Task: estimate the r2SCAN+rVV10 result for the reaction Si-Si + HBr → Si-Br + H-Si of one molecule with one Si-Si bond in a-SiOₓ (x = 1.75, Si$_{40}$O$_{70}$ model) (at one 2.32 Å bond picked as typical, with the attacked Si bonded to 3 O and 1 Si, and the leaving Si to 2 O and 2 Si at angles of 106°, 106° and 117° to the bond, with the molecule beside it, before it reacts) (remark: the glass is a bond-switching model).
Answer: separation between the attacked Si and the departing Si 2.33 Å, Si···Br separation of the attacked centre and the guest molecule's Br 3.29 Å, r(Br_mol···H_transferred) 1.43 Å and interatomic distance between the departing Si and the migrating H 4.51 Å

Task: estimate the r2SCAN+rVV10 result for the reaction Si-Si + HCl → Si-Cl + H-Si of one molecule with one Si-Si bond in a-Si:H (10% H, H$_{12}$Si$_{108}$ cell) (at one 2.41 Å bond picked as typical, with the attacked Si bonded to 4 Si, and the leaving Si to 4 Si at angles of 90°, 107° and 118° to the bond, with the molecule beside it, before it reacts) (remark: a learned potential made the glass).
Answer: separation between the attacked Si and the departing Si 2.41 Å, Si···Cl separation of the attacked centre and the guest molecule's Cl 3.82 Å, r(Cl_mol···H_transferred) 1.39 Å and interatomic distance between the departing Si and the migrating H 2.95 Å

Task: estimate the r2SCAN+rVV10 result for the reaction Si-Si + H2 → Si-H + H-Si of one molecule with one Si-Si bond in Si$_{52}$N$_{56}$H$_{16}$ supercell representing Si-rich amorphous SiN:H with 13 at% H (at one 2.37 Å bond picked as typical, with the attacked Si bonded to 1 H, 2 N and 1 Si, and the leaving Si to 2 N and 2 Si at angles of 105°, 115° and 124° to the bond, in the product) (remark: the glass is a bond-switching model).
Answer: separation between the attacked Si and the departing Si 3.84 Å, distance of the molecule's attacking hydrogen atom from the attacked silicon atom 1.46 Å, H···H distance (attacking atom of the molecule to transferred atom) 2.40 Å and interatomic distance between the departing Si and the migrating H 1.45 Å